Calculated properties

gaseous C2F5CH2OH, name: 2,2,3,3,3-pentafluoro-1-propanol / binary-encounter-Bethe (BEB) theory on G0W0 levels//ωB97X-D3(BJ) (remark: not checked against measurements) / electron-impact total ionization cross section (TICS) at 12 eV 0.00684 Å² / electron-impact total ionization cross section (TICS) at 15 eV 0.271 Å² / electron-impact total ionization cross section (TICS) at 20 eV 1.78 Å² / electron-impact total ionization cross section (TICS) at 30 eV 5.68 Å² / electron-impact total ionization cross section (TICS) at 50 eV 10.2 Å² / electron-impact total ionization cross section (TICS) at 70 eV 12.1 Å²
gaseous CrOCl4, name: tetrachlorooxochromium / binary-encounter-Bethe (BEB) theory on G0W0 levels//ωB97X-D3(BJ) (remark: not checked against measurements; spin-contaminated) / electron-impact total ionization cross section (TICS) at 12 eV 0.203 Å² / electron-impact total ionization cross section (TICS) at 15 eV 2.16 Å² / electron-impact total ionization cross section (TICS) at 20 eV 6.41 Å² / electron-impact total ionization cross section (TICS) at 30 eV 12.1 Å² / electron-impact total ionization cross section (TICS) at 50 eV 16.9 Å² / electron-impact total ionization cross section (TICS) at 70 eV 18.0 Å²
gaseous CHFCl2, name: dichlorofluoromethane / binary-encounter-Bethe (BEB) theory on G0W0 levels//ωB97X-D3(BJ) (remark: not checked against measurements) / electron-impact total ionization cross section (TICS) at 12 eV 0.00360 Å² / electron-impact total ionization cross section (TICS) at 15 eV 0.885 Å² / electron-impact total ionization cross section (TICS) at 20 eV 2.85 Å² / electron-impact total ionization cross section (TICS) at 30 eV 5.94 Å² / electron-impact total ionization cross section (TICS) at 50 eV 8.77 Å² / electron-impact total ionization cross section (TICS) at 70 eV 9.51 Å²
gaseous IrF3, name: iridium trifluoride / binary-encounter-Bethe (BEB) theory on G0W0 levels//ωB97X-D3(BJ) (remark: not checked against measurements) / electron-impact total ionization cross section (TICS) at 12 eV 0.115 Å² / electron-impact total ionization cross section (TICS) at 15 eV 0.666 Å² / electron-impact total ionization cross section (TICS) at 20 eV 2.23 Å² / electron-impact total ionization cross section (TICS) at 30 eV 5.00 Å² / electron-impact total ionization cross section (TICS) at 50 eV 7.69 Å² / electron-impact total ionization cross section (TICS) at 70 eV 8.71 Å²
gaseous SF3Br, name: bromotrifluorosulfur / binary-encounter-Bethe (BEB) theory on Hartree-Fock orbitals with an ωB97M-V threshold (remark: not checked against measurements) / electron-impact total ionization cross section (TICS) at 12 eV 0.0233 Å² / electron-impact total ionization cross section (TICS) at 15 eV 0.584 Å²
gaseous SiMe3F, name: fluorotrimethylsilane / binary-encounter-Bethe (BEB) theory on G0W0 levels//ωB97X-D3(BJ) (remark: not checked against measurements) / electron-impact total ionization cross section (TICS) at 12 eV 0.148 Å² / electron-impact total ionization cross section (TICS) at 15 eV 1.00 Å² / electron-impact total ionization cross section (TICS) at 20 eV 4.00 Å² / electron-impact total ionization cross section (TICS) at 30 eV 8.52 Å² / electron-impact total ionization cross section (TICS) at 50 eV 12.3 Å² / electron-impact total ionization cross section (TICS) at 70 eV 13.3 Å²
gaseous Nb(O)H(OiPr)2, name: hydridodiisopropoxooxoniobium / binary-encounter-Bethe (BEB) theory on G0W0 levels//ωB97X-D3(BJ) (remark: not checked against measurements) / electron-impact total ionization cross section (TICS) at 12 eV 0.459 Å² / electron-impact total ionization cross section (TICS) at 15 eV 2.92 Å² / electron-impact total ionization cross section (TICS) at 20 eV 8.82 Å² / electron-impact total ionization cross section (TICS) at 30 eV 17.5 Å² / electron-impact total ionization cross section (TICS) at 50 eV 25.0 Å² / electron-impact total ionization cross section (TICS) at 70 eV 27.0 Å²
gaseous SiMe2F2, name: difluorodimethylsilane / binary-encounter-Bethe (BEB) theory on G0W0 levels//ωB97X-D3(BJ) (remark: not checked against measurements) / electron-impact total ionization cross section (TICS) at 12 eV 0.0232 Å² / electron-impact total ionization cross section (TICS) at 15 eV 0.397 Å² / electron-impact total ionization cross section (TICS) at 20 eV 2.45 Å² / electron-impact total ionization cross section (TICS) at 30 eV 6.02 Å² / electron-impact total ionization cross section (TICS) at 50 eV 9.38 Å² / electron-impact total ionization cross section (TICS) at 70 eV 10.4 Å²
gaseous GeH2(OMe)2, name: dimethoxygermane / binary-encounter-Bethe (BEB) theory on G0W0 levels//ωB97X-D3(BJ) (remark: not checked against measurements) / electron-impact total ionization cross section (TICS) at 12 eV 0.266 Å² / electron-impact total ionization cross section (TICS) at 15 eV 1.41 Å² / electron-impact total ionization cross section (TICS) at 20 eV 4.30 Å² / electron-impact total ionization cross section (TICS) at 30 eV 8.72 Å² / electron-impact total ionization cross section (TICS) at 50 eV 12.5 Å² / electron-impact total ionization cross section (TICS) at 70 eV 13.4 Å²
gaseous Si(iPr)Cl3, name: trichloro(isopropyl)silane / binary-encounter-Bethe (BEB) theory on G0W0 levels//ωB97X-D3(BJ) (remark: not checked against measurements) / electron-impact total ionization cross section (TICS) at 12 eV 0.129 Å² / electron-impact total ionization cross section (TICS) at 15 eV 2.32 Å² / electron-impact total ionization cross section (TICS) at 20 eV 7.51 Å² / electron-impact total ionization cross section (TICS) at 30 eV 14.8 Å² / electron-impact total ionization cross section (TICS) at 50 eV 20.5 Å² / electron-impact total ionization cross section (TICS) at 70 eV 21.5 Å²
gaseous ZrMeCl3, name: trichloro(methyl)zirconium / binary-encounter-Bethe (BEB) theory on G0W0 levels//ωB97X-D3(BJ) (remark: not checked against measurements) / electron-impact total ionization cross section (TICS) at 12 eV 0.145 Å² / electron-impact total ionization cross section (TICS) at 15 eV 2.38 Å² / electron-impact total ionization cross section (TICS) at 20 eV 6.88 Å² / electron-impact total ionization cross section (TICS) at 30 eV 12.6 Å² / electron-impact total ionization cross section (TICS) at 50 eV 16.9 Å² / electron-impact total ionization cross section (TICS) at 70 eV 17.6 Å²
gaseous BCl2I, name: dichloroiodoborane / binary-encounter-Bethe (BEB) theory on G0W0 levels//ωB97X-D3(BJ) (remark: not checked against measurements) / electron-impact total ionization cross section (TICS) at 12 eV 0.626 Å² / electron-impact total ionization cross section (TICS) at 15 eV 2.55 Å² / electron-impact total ionization cross section (TICS) at 20 eV 5.99 Å² / electron-impact total ionization cross section (TICS) at 30 eV 10.3 Å² / electron-impact total ionization cross section (TICS) at 50 eV 13.3 Å² / electron-impact total ionization cross section (TICS) at 70 eV 13.6 Å²